DFT results

Ga5Al2P7 (space group Cm) was studied in DFT-LDA, where its calculated largest eigenvalue gap in the neighborhood of the Fermi level equals 1.488 eV and its calculated energy gap between occupied and unoccupied states equals 1.488 eV.

A lead dopant on a tin site in Sn₂Ag (space group I4/mmm) (site fraction 1/18) was studied in r2SCAN meta-GGA, where its unit-cell parameter a equals 3.193 Å, its length of lattice vector c equals 14.13 Å, its mean dopant-site bond length (CN = 12) equals 3.342 Å and its volume change per atom equals 0.527 %.

Pt₅Se₈Te₂ (space group P3̄m1) was studied in rVV10, where its density of states within about 0.4 eV of the Fermi energy equals 0.342 states/eV per atom.

Within DFT-LDA, the (11-20) surface of KHS (space group R3m) (12.3 Å film) (remark: doubtful: it includes the strain energy of another functional's geometry) is found to have a surface formation energy of 0.27 J/m^2.

Within r2SCAN meta-GGA, Cd₂BeSeTe₂(100) (space group I4̄m2) (slab thickness = 10.6 Å) is found to have a surface formation energy of 0.32 J/m^2.

Ca₅Sr₄Ba₄(101) (space group I4/m) (slab thickness = 5.5 Å) was studied in DFT (PBEsol), where its surface formation energy equals 0.44 J/m^2.

Within PET-OMat-S (machine-learned potential), FeTaTi₂ (space group P4/mmm) is found to have a lowest zone-center optical phonon frequency (negative if imaginary) of 137.1 cm⁻¹.

Ir substituting for Co (next to 8 Co, 2 Nb and 2 W) in TiNbWCo9 (space group Amm2) (1 in 18) was studied in DFT (PBEsol) (remark: doubtful: it relaxed to a cell whose proportions differ from the given one's by over 8%), where its ΔE_sub equals -0.27 eV.

A film, in (001) orientation, of Al₄MoTi (approximately 12 Å in thickness, {001}-oriented in the parent tetragonal frame, niobium in place of the outermost titanium) was studied in HSE06 hybrid DFT, where its calculated band gap equals 0.00 eV.

Within r2SCAN meta-GGA, In₂CuNi₂(101̄0) (space group P3̄m1) (slab thickness = 14.3 Å) is found to have a calculated band gap of 0.00 eV.

An aluminum dopant on a germanium site in Ru₂HfGe (space group Fm3̄m) (site fraction 1/8) was studied in DFT (PBEsol), where its ΔE_sub equals -0.58 eV.

An aluminum dopant on a germanium site in Au₃BaGe (space group C2/m) (site fraction 1/6) was studied in HSE06 hybrid DFT, where its density of states within about 0.4 eV of the Fermi energy equals 0.324 states/eV per atom.

Within HSE06 hybrid DFT, PdGdKO₃(100) (space group C2/m) (slab thickness = 18.8 Å) is found to have a largest atomic spin magnetic moment of 6.927 μB.

A sodium dopant on a calcium site (site 1 of 2) in Bi₅AuCa₈ (space group I4̄) (6.25% Na doping) was studied in r2SCAN meta-GGA, where its unit-cell parameter a equals 9.578 Å, its length of lattice vector c equals 9.603 Å, its mean dopant-site bond length (CN = 9) equals 3.469 Å and its volume change per atom equals -0.186 %.

A sheet of ScAgP2Se6 (space group P-31c) (3 layers) was studied in HISS (remark: doubtful: the cell may not be fully relaxed), where its ionization energy equals 6.70 eV.

A neutral interstitial hydrogen atom in Cu₃Ba₃Si₂ (space group R3̄m) (32 atoms per supercell) was studied in vdW-DF-cx, where its density of states within about 0.4 eV of the Fermi energy equals 0.388 states/eV per atom.